Simulation summary

r²SCAN+rVV10 predicts that Ba2PdP2 (C2/m) has an elastic constant (C46) of 3.5 GPa.

r2SCAN gives ScZn2 (Imma) a bulk modulus of 87 GPa.

r2SCAN gives Ni₂RhY₆ (Immm) a width of hyperbolic range of 0.00 eV and a mean interband ε2 from 800 to 2500 nm of 34.

r2SCAN predicts that Au₆Pd₅Zr (Cmmm) has an interband ε2 (3 eV) of 14 and an interband ε2 (5 eV) of 5.8.

r²SCAN+rVV10 predicts that NpRb₂S₆Tm₂ (C2/m) has a mean Bader charge (Rb) of 0.83 e, a mean Bader charge (Tm) of 1.98 e, a mean Bader charge (Np) of 2.05 e and a mean Bader charge (S) of -1.28 e.

r2SCAN gives NiSiTa (Pnma) an absorption of a small sphere in water (400 to 700 nm) of 12 μm²/μm³ and an absorption of a small sphere in water (700 to 1350 nm) of 5.0 μm²/μm³.

r²SCAN+rVV10 gives Nb₂S₁₁Tl₄ (P1̄) an electrons per atom (filled shells, Tl 6s) of 1.9, a band centre from the valence band top (filled shells, Tl 6s) of -4.21 eV, an electrons per atom (filled shells, Tl 6p) of 0.9, an electrons per atom (filled shells, Nb 4d) of 3.9, an electrons per atom (filled shells, S 3p) of 4.3 and a band centre from the valence band top (filled shells, S 3p) of -3.04 eV.

r2SCAN predicts that the 121Sb Mössbauer spectrum of La2Ni4CuSb3 (P-4m2) has a mean isomer shift against InSb of 2.18 mm/s.

r2SCAN predicts that NNiPtSr₂ (P4/mmm) has a computed band gap with spin-orbit coupling of 0.00 eV.

HSE06 gives Co₂F₆Sr (P3̄1m) a computed least direct gap of 5.08 eV.

r2SCAN predicts that Mg3Sc4S8 (C2/m) has an elastic constant (C44) of 45.0 GPa, an elastic constant (C55) of 47.9 GPa, an elastic constant (C66) of 51.1 GPa, an elastic constant (C15) of -2.0 GPa, an elastic constant (C25) of 2.0 GPa and an elastic constant (C35) of -2.6 GPa.

r2SCAN predicts that C₃Cr₂V₂ (C2/m) has a unscreened plasma energy of free electrons of 2.63 eV, a least unscreened plasma energy over polarisations of 2.03 eV, a lowest plasmon of 12.79 eV, a sunlight absorbed by an opaque piece of 44 %, a daylight through a 10 nm film of 22 % and a width of hyperbolic range of 0.00 eV.

r2SCAN gives AlPt₆Zn₅ (Immm) (remark: metallic, and in good metals electrons carry most of the heat) a bulk over shear modulus of 2.55, a longitudinal sound speed of 4.52 km/s, a transverse sound speed of 2.29 km/s, a mean sound speed of 2.57 km/s, a Debye temperature of 316 K and a minimum lattice thermal conductivity of 0.86 W/(m K).

r2SCAN gives BLa₂PdPt₆ (R3̄m) a unscreened plasma energy of free electrons of 3.66 eV, a least unscreened plasma energy over polarisations of 3.49 eV, a lowest plasmon of 9.24 eV, a plasmonic quality −ε1/ε2 at 633 nm of 0.01, a sunlight absorbed by an opaque piece of 43 % and a daylight through a 10 nm film of 25 %.

HSE06 gives RbAgSO4 (P31c) a computed band gap of 4.5 eV.

r2SCAN gives AgCuPd₂Sc₄ (R3̄m) a computed band gap of 0.0 eV.

r2SCAN predicts that double perovskite Ba₂ErO₆Ru has a distance to the next valence band of its spin of 0.28 eV.

r²SCAN+U+rVV10 predicts that Cl₅Mn₃O (P1̄) has a Neel temperature of 31 K, a mean field temperature of 179 K, a Curie Weiss temperature of 29 K, a magnon bandwidth of 49 meV and a fastest magnon speed of 2.0 km/s.

r2SCAN gives CaCu₂S₄Sn (I4̄2m) an energy above hull of 93 meV/atom, a cohesive energy of 3.97 eV/atom, a density of 3.87 g/cm³ and a formation energy with spin-orbit coupling of -0.851 eV/atom.

r²SCAN+rVV10 shifted to the HSE06 gap gives BiBr₄La₃O₄ (Pmm2) an onset of direct absorption at 1 per μm of 4.79 eV, a computed onset above band gap of 0.28 eV, an onset of direct absorption at 10 per μm of 5.08 eV, a direct absorption at 589 nm of 0.00 per μm and an efficiency of an ideal solar cell 0.5 μm thick by direct absorption of 0.0 %.

HSE06 gives Rb3FeS3 (Cmce) a computed band gap of 2.8 eV.

r2SCAN predicts that Au₄Ca₃Sn (R3̄m) has an absorption of a small sphere in water (400 to 700 nm) of 21 μm²/μm³ and an absorption of a small sphere in water (700 to 1350 nm) of 4.4 μm²/μm³.

r2SCAN gives AlYZn₁₁ (C2/m) an elastic constant (C44) of 83.1 GPa, an elastic constant (C55) of 69.0 GPa, an elastic constant (C66) of 67.6 GPa, an elastic constant (C15) of 0.9 GPa, an elastic constant (C25) of -0.6 GPa and an elastic constant (C35) of -1.4 GPa.

r2SCAN gives Co₂GaSbTa₂ (I4̄2d) a nearest neighbours (Ta–Co) of 2.47 Å, a nearest neighbours (Co–Ga) of 2.51 Å and a nearest neighbours (Co–Sb) of 2.51 Å.